Simulation summary

[HSE06] monoclinic HfO2 (space group P21/c), Sr on Hf's site next to a vacancy of O, charge -1, spin 1/2, on the O site with 3 Hf at a mean 2.08 Å, about C1 symmetry, nucleus: O with 3 Hf at 2.05 to 2.16 Å, 3.72 Å from the atom with the most spin: isotropic ¹⁷O HFCC = -9.84 MHz, anisotropic ¹⁷O hyperfine coupling constant b (A∥ = a + 2b) = -1.58 MHz, ¹⁷O quadrupole coupling constant = 1.55 MHz, asymmetry of the EFG tensor = 0.51, Voronoi atomic spin population ρ = 0.041 electrons, Ns↑ − Ns↓ in the atom's PAW sphere = 0.001 electrons
[HSE06] m-ZrO2, defect pair of C incorporated on the O sublattice and Nb incorporated on the Zr sublattice, charge -2, spin 1/2, on the O site with 4 Zr at a mean 2.21 Å, about C1 symmetry, nucleus: O with 3 Zr at 2.14 to 2.25 Å and 1 Nb at 2.20 Å, 2.2 Å from the atom with the most spin: isotropic ¹⁷O HFCC = -2.01 MHz, anisotropic ¹⁷O hyperfine coupling constant b (A∥ = a + 2b) = -4.04 MHz, ¹⁷O quadrupole coupling constant = -1.00 MHz, asymmetry of the EFG tensor = 0.55, Voronoi atomic spin population ρ = 0.035 electrons, net p-electron spin within the atom's projector augmented-wave sphere = 0.008 electrons